a free-standing (011) film of 4 cation layers cut from polar orthorhombic (Pca21) HfO2, polar axis c, with 1 × (OH⁻ added on the positive face and H⁺ added on the negative face) per 37 Å² cell | HSE06 on r2SCAN+rVV10 geometries (remark: not checked against measurements; sensitive to the arrangement of H) | vacuum level difference between the polar faces (positive minus negative) 1.29 eV | Δ(E<sub>vac</sub> − E<sub>VBM</sub>) relative to the bare film (bulk VBM, mean of the two faces) 0.18 eV
a free-standing (011) film of 8 cation layers cut from polar orthorhombic (Pca21) ZrO2, polar axis c, with 3 HCl taken up on each face per 38 Å² cell | PBEsol on r2SCAN+rVV10 geometries (remark: not checked against measurements; it may have no barrier to the lower form; some molecules are loosely bound and turn easily; sensitive to the arrangement of H; only metastable) | vacuum level difference between the polar faces (positive minus negative) -1.06 eV
Pca2_1 Hf<sub>0.5</sub>Zr<sub>0.5</sub>O<sub>2</sub> (011) slab in vacuum (4 cation layers), polarization along the c axis, alternating Hf/Zr layers, per 37 Å² surface cell: 3 adsorbed H<sub>2</sub>O per side, 1 H⁺ moved from the positive to the negative side | r2SCAN on r2SCAN+rVV10 geometries (remark: not checked against measurements; sensitive to the arrangement of H) | vacuum level difference between the polar faces (positive minus negative) 0.84 eV